First-principles data

Within DFT (r2SCAN), antifluorite Mg2Ge is found to have a Frohlich mass (hole) of 0.48 m_0 and a Fröhlich effective mass for electrons of 0.26 m_0.
Within DFT (r2SCAN), Ag2CdSiS4 (I-42m) is found to have a Frohlich mass (hole) of 1.4 m_0 and a Fröhlich effective mass for electrons of 0.22 m_0.
2H-WTe2 was studied in DFT (r2SCAN), where its Frohlich mass (hole) equals 0.50 m_0 and its Fröhlich effective mass for electrons equals 0.45 m_0.
Within DFT (r2SCAN), SrZrN2 (No. 166) is found to have a Frohlich mass (hole) of 0.55 m_0 and a Fröhlich effective mass for electrons of 0.33 m_0.